First-principles data

* hexagonal La$_{2}$O$_{3}$ (P-3m1), substitutional Co impurity at the La site, total magnetic moment 2 μB for q = -2 and 1 μB for q = -3: HISS (remark: it has rearranged away from the named sites; a lower electronic state was found; a real capture probably passes through an excited state; such barriers missed their lab check, and real ones can be far lower) height of the crossing point above the initial-state minimum in the configuration coordinate diagram, electron capture at q = -2 0.17 eV, Marcus activation energy for electron capture by the defect in charge state -2 0.17 eV
* elementary step BH$_{3}$* + F* ⟶ BH$_{2}$* + HF* on F-precovered Ru(0001) at 11.8 F per nm², surface cell area 1.02 nm²: RPBE//rev-vdW-DF2 (remark: only an estimate, as no saddle converged) barrier height from the separately adsorbed reactants 1.85 eV
* amorphous In-Ga-Zn oxide (In:Ga:Zn = 3:1:1), In atom (neighbours O at 2.09, 2.12, 2.14 and 2.21 Å; H at 1.75 Å; nearest metal Ga at 3.11 Å; 1.75 Å from the defect) at an O vacancy with one H 2.2 Å away (charge -1; as H on metal; the missing O was bonded to 4 In; the metals nearest to the vacant site are In at 1.8 Å, In at 2.0 Å, In at 2.4 Å, In at 2.6 Å and In at 3.7 Å): r²SCAN ΔSCF (remark: not checked against measurements; a learned potential made the glass; it may ionize in a larger cell; metals trap two of the electrons, and in HSE06 such forms are almost never as stable as charge +1; without the cell's charged background, about 0.2 eV higher per unit of positive charge) In 3d core-level shift (CLS) from the mean In binding energy in the pristine film -0.14 eV
* α-cristobalite SiO$_{2}$(101) with a single-silanol density of 4.9 nm⁻², band of the Hf-Cl stretch of Cl bonded to Hf (2 modes per cell) at the reacting site after the step O-HfCl3* + MeNH2 → O-HfCl2(NHMe)* + HCl (earlier: HfCl4 binds at O-H and loses Cl as HCl), cell area 1.6 nm²: r²SCAN+rVV10 (remark: the product may have lower forms) mean bond length ⟨r⟩ of the stretching bonds 2.365 Å, k$_{∥}$ (Cartesian, interatomic, along the bond) 12.0 eV/Å²
* HfO$_{2}$ in the centrosymmetric orthorhombic Pbcn structure with yttrium substituting for 3.12% of the cations and hydrogen for 1.56% of the anions, 0 GPa, Hf$_{31}$YO$_{63}$H quasirandom supercell, single configuration: r²SCAN (remark: not checked against measurements) ΔE relative to the polar Pca2_1 phase 31.4 meV per formula unit
* 4H-SiC (P63mc), S on C's site next to vanadium (V, which isn't a vacancy) on Si's site, 4H polytype, charge +1, C3v symmetry, atom: the defect's S, with 3 Si and 1 V as neighbours: r²SCAN Einstein frequency along the stiffest axis (all other atoms fixed) 407 cm-1, Einstein-oscillator wavenumber ν̃_E for one atom vibrating along its second-stiffest axis in an otherwise rigid lattice 406 cm-1, Einstein-oscillator wavenumber ν̃_E for one atom vibrating along its axis of smallest force constant in an otherwise rigid lattice 393 cm-1
* ZnSe, substitutional N impurity at the Se site, minimum-energy configuration at every charge state: HSE06 (remark: not checked against measurements) ΔE^f (q = -1, E$_{F}$ = E$_{v}$, hydrostatic, ΔV/V$_{0}$ = -1.5%) -179 meV, ΔE^f (q = -1, E$_{F}$ = E$_{v}$, hydrostatic, ΔV/V$_{0}$ = +1.5%) 170 meV, change in defect formation energy at -2% biaxial strain in the (001) plane for charge state -1, with the Fermi level at the VBM -263 meV, change in defect formation energy at +2% biaxial strain in the (001) plane for charge state -1, with the Fermi level at the VBM 94 meV, ΔE^f (q = -1, E$_{F}$ = E$_{v}$, σ ∥ [110], ε = -1%) -95 meV, ΔE^f (q = -1, E$_{F}$ = E$_{v}$, σ ∥ [110], ε = +1%) 23 meV
* zinc-blende GaAs (F-43m), Sn on Ga's site next to interstitial H, charge +1, spin 1/2, about C3v symmetry, nucleus: Ga with 4 As at 2.45 to 2.47 Å, 4.09 Å from the atom with the most spin, mean of 3 alike: HSE06 (remark: this charge is never the stable one; the isotropic part lacks core polarization) smallest-magnitude principal value of the ⁶⁹Ga hyperfine tensor 16.8 MHz, gallium-69 hyperfine parameter along the principal axis of second-strongest coupling 17.8 MHz, largest-magnitude principal value of the ⁶⁹Ga hyperfine tensor 34.4 MHz
* N vacancy near the interface of SiO2 on Si3N4 (model 2), d = 0.4 Å from interface 2 into a-SiO$_{2}$, local coordination 3 × Si: HISS (remark: one site in one model; shallow levels aren't counted; includes a wider rearrangement of the stack; the defect moves or rebonds away from this site) stable charge state at the a-Si$_{3}$N$_{4}$ VBM 1 e, stable charge q with the Fermi energy at the amorphous Si$_{3}$N$_{4}$ conduction-band edge -1 e
* reaction SiH$_{3}$Cl* → SiH$_{2}$Cl* + H* on Ni-terminated δ-Ni$_{2}$Si(100) (axes b < a < c) precovered with 5.7 CO per nm², surface cell area 1.05 nm²: rev-vdW-DF2 (remark: the layer rearranges into a higher form than its reference, and a lower one may exist) d(Si–H) at the transition state for the bond being cleaved 2.18 Å, abs(ν$_{imag}$) at the TS, rigid slab 344 cm-1, q$_{Bader}$(ads) at the TS -0.01 e, ZPVE correction to the forward barrier height -0.04 eV
* β-Si3N4(0001) with 6.0 NH2 and 6.0 NH per nm², reaction N-H* + ZnMe2 → N-ZnMe* + CH4 (first ligand exchange), 1.50 nm² cell: transition-state theory on r²SCAN+rVV10 (remark: this method missed its lab check on barriers) log10 of the rate constant (s⁻¹) for reaction from the adsorbed state at 300 °C 2.0, log10 of the rate constant (s⁻¹) for reaction from the adsorbed state at 400 °C 3.5
* parallel bilayer of GaSe-type AlS on GaS in AbbA BccB stacking, site order bottom to top, uppercase = anion, coherently strained layers: r²SCAN+rVV10 (remark: not checked against measurements) VB maximum position w.r.t. the vacuum above the slab (at 0.20 of the Γ→K segment) -6.200 eV, contribution of layer 1 from the bottom to the valence band maximum 54 %, contribution of layer 2 from the bottom to the valence band maximum 46 %, CBM at M vs. vacuum (top surface) -4.064 eV, proportion of the conduction-band-edge state localised in layer 1 from the bottom 6 %, proportion of the conduction-band-edge state localised in layer 2 from the bottom 94 %
* In2O3 (Ia-3) with I on 1.04% of the O sites (4.8×10²⁰ cm⁻³), periodic array of neutral dopants, at the undoped r2SCAN lattice, no spin-orbit coupling: r²SCAN (remark: the same calculation in HSE06 missed its lab check) E$_{F}$ − E$_{VBM}$ 2.514 eV, blue shift of the absorption edge 0.876 eV, optical m* for n-type carriers 0.331 m0, bare free-carrier plasmon energy 1.41 eV
* reaction Mo(N(CH3)2)4* → Mo(CH3NCH2)(N(CH3)2)3* + H* on Si-terminated tetragonal MoSi2(112) precovered with 4.8 I per nm², surface cell area 1.65 nm²: RPBE//rev-vdW-DF2 (remark: includes a transfer of charge that depends on the cell, and is probably overstated; the layer rearranges into a higher form than its reference, and a lower one may exist) E$_{a}$ from the adsorbed reactant 2.23 eV
* Re_3/θ-TaN(0001):NH (1 ML, on the next N sites), most stable configuration found, no reaction with the surface: r²SCAN+rVV10 (remark: this method missed its lab check; a much lower form may have been missed; rests on an intact structure that is metastable against reacting with the surface; the program warned about an electronic state; the slab's magnetism may be an artefact; an idealized termination) binding energy per atom relative to isolated adatoms (positive = bound) 1.32 eV, energy to remove one atom from the cluster as an isolated adatom 2.71 eV, ΔE per atom relative to bulk metal 3.38 eV, cluster binding energy per atom with respect to atoms in vacuum (> 0 if bound) 4.58 eV
* Ge$_{4}$SeS$_{3}$ (P-1), substitutional Au impurity at the Ge site, ordered alloy, Wyckoff position 2i with 2 S and 1 Se neighbors at an average distance of 2.48 Å: HSE06 (remark: spin-orbit coupling matters here, and is left out; less sure for a partly filled d or f shell; a charge may not be stable) trap level E$_{t}$ − E$_{v}$ (0/+1) 0.08 eV, donor ionization energy (0/+1) 1.55 eV, acceptor ionization energy (-1/0) 0.22 eV, trap depth E$_{c}$ − E$_{t}$ (-1/0) 1.42 eV